DFT results

monoclinic K3GaO3 (space group C2/m) was studied in HSE, where its Δn at 193 nm (HSE06 bands) equals 0.115 and its HSE06 refractive index at 193 nm equals 1.77. Within HSE, tetragonal Ba2AmHfO6 (space group P4/mmm) is found to have a Δn at 193 nm (HSE06 bands) of 0.080 and a HSE06 refractive index at 193 nm of 2.44. MnCr2O4 (space group Fd-3m) was studied in HSE, where its Δn at 193 nm (HSE06 bands) equals 0.000 and its HSE06 refractive index at 193 nm equals 2.36. Within HSE, monoclinic K3NaCr2O8 is found to have a Δn at 193 nm (HSE06 bands) of 0.165 and a HSE06 refractive index at 193 nm of 2.19.